DFT results

We ran optB88-vdW on rev-vdW-DF2 geometries on an ordered monolayer of the alcohol C4H10O (R-OH → RO* + ½ H2, R = butyl) on bare Cu(111) (remark: this kind of calculation missed its lab check) and found that its grafting density σ with minimum energy per molecule (σ = 3.64, 4.55 or 5.21) is 3.64 molecules/nm².
When an ordered monolayer of the aminosilane C16H21NSi (O-H* + R-SiMe2(NMe2) → O-SiMe2R* + HNMe2, R = biphenyl-4-yl) on hydroxylated α-Al<sub>2</sub>O<sub>3</sub>(0001) slab with 15.3 bridging OH per nm² of surface is calculated with r2SCAN+rVV10 on rev-vdW-DF2 geometries (remark: this kind of calculation missed its lab check; at one density or more, includes a rearrangement of the surface), the grafting density σ with minimum energy per molecule (σ = 2.04, 2.56 or 3.41) is 2.04 molecules/nm².
We ran BEEF-vdW on rev-vdW-DF2 geometries on an ordered monolayer of the thiol C12H26S (R-SH → RS* + ½ H2, R = dodecyl) on uncoated TiN(100) substrate (remark: this kind of calculation missed its lab check) and found that its grafting density σ with minimum energy per molecule (σ = 3.2, 3.74 or 4.48) is 4.48 molecules/nm².
We ran optB88-vdW on rev-vdW-DF2 geometries on an ordered monolayer of the phosphonic acid C6H7O3P (R-PO(OH)2 → RPO3* + H2, R = phenyl) on Co(0001) (clean surface) (remark: this kind of calculation missed its lab check) and found that its grafting density σ with minimum energy per molecule (σ = 3.17, 3.81 or 4.76) is 4.76 molecules/nm².
When an ordered monolayer of the thiol C18H38S (R-SH → RS* + H*, R = octadecyl, H* on a surface anion) on clean (001) surface of monoclinic HfO<sub>2</sub> is calculated with BEEF-vdW on rev-vdW-DF2 geometries (remark: this kind of calculation missed its lab check; at one density or more, includes a rearrangement of the surface), the more stable of the coverages 2.53 and 3.79 by energy per molecule is 2.53 molecules/nm².
We ran optB88-vdW on rev-vdW-DF2 geometries on an ordered monolayer of the phosphonic acid C6H7O3P (R-PO(OH)2 → RPO3* + H2, R = phenyl) on bare W(110) (remark: this kind of calculation missed its lab check) and found that its grafting density σ with minimum energy per molecule (σ = 3.54, 4.04 or 4.72) is 4.72 molecules/nm².
When an ordered monolayer of the alcohol C8H18O (R-OH → RO* + ½ H2, R = octyl) on bare Ru(0001) is calculated with rev-vdW-DF2 (remark: this kind of calculation missed its lab check), the grafting density σ with minimum energy per molecule (σ = 3.97, 4.54 or 5.29) is 4.54 molecules/nm².
When an ordered monolayer of the thiol C4H10S (R-SH → RS* + H*, R = butyl, H* on a surface anion) on bare rutile TiO2(110) is calculated with optB88-vdW on rev-vdW-DF2 geometries (remark: this kind of calculation missed its lab check; sensitive to the slab's thickness; at one density or more, not every molecule is bonded to the surface; at one density or more, protons moved, so the layer isn't quite the equation's product), the grafting density σ with minimum energy per molecule (σ = 2.61, 3.49 or 5.23) is 3.49 molecules/nm².
When an ordered monolayer of the phosphonic acid C12H11O3P (R-PO(OH)2 → RPO3H* + H*, R = biphenyl-4-yl, H* on a surface anion) on clean (001) surface of monoclinic WO<sub>3</sub> is calculated with BEEF-vdW on rev-vdW-DF2 geometries (remark: this kind of calculation missed its lab check; at one density or more, protons moved, so the layer isn't quite the equation's product), the more stable of the coverages 1.84 and 3.69 by energy per molecule is 1.84 molecules/nm².
We ran BEEF-vdW on rev-vdW-DF2 geometries on an ordered monolayer of the silanetriol C12H28O3Si (O-H* + R-Si(OH)3 → O-Si(OH)2R* + H2O, R = dodecyl) on α-cristobalite SiO<sub>2</sub>(101) (4.9 single silanols/nm²) (remark: this kind of calculation missed its lab check; the silanes aren't cross-linked) and found that its more stable of the coverages 2.45 and 4.9 by energy per molecule is 2.45 molecules/nm².
When an ordered monolayer of the thiol C4H10S (R-SH → RS* + H*, R = butyl, H* on a surface anion) on clean (-111) surface of monoclinic ZrO<sub>2</sub> is calculated with optB88-vdW on rev-vdW-DF2 geometries (remark: this kind of calculation missed its lab check; at one density or more, protons moved, so the layer isn't quite the equation's product), the more stable of the coverages 2.25 and 4.51 by energy per molecule is 2.25 molecules/nm².
We ran BEEF-vdW on rev-vdW-DF2 geometries on an ordered monolayer of the phosphonic acid C7H9O3P (R-PO(OH)2 → RPO3H* + H*, R = benzyl, H* on a surface anion) on uncoated Cu<sub>2</sub>O(111) substrate (remark: this kind of calculation missed its lab check; a non-stoichiometric surface may be more stable; at one density or more, not every molecule is bonded to the surface; at one density or more, protons moved, so the layer isn't quite the equation's product; at one density or more, includes a rearrangement of the surface) and found that its more stable of the coverages 3.23 and 4.84 by energy per molecule is 3.23 molecules/nm².
When an ordered monolayer of the thiol C18H38S (R-SH → RS* + ½ H2, R = octadecyl) on Au(111) (clean surface) is calculated with r2SCAN+rVV10 on rev-vdW-DF2 geometries (remark: this kind of calculation missed its lab check; without the metal adatoms that real thiolates bind; without the herringbone reconstruction), the grafting density σ with minimum energy per molecule (σ = 3.92, 4.58 or 5.49) is 3.92 molecules/nm².
When an ordered monolayer of the sulfonic acid C18H38O3S (R-SO3H → RSO3* + ½ H2, R = octadecyl) on Mo(110) (clean surface) is calculated with rev-vdW-DF2 (remark: this kind of calculation missed its lab check), the grafting density σ with minimum energy per molecule (σ = 3.58, 4.09 or 4.77) is 4.77 molecules/nm².